DFT results

formula & symmetry & functional & volume per atom [Å³ per atom] \\
\hline
InZnGeN₃ & No. 9 & r2SCAN meta-GGA & 12.6 \\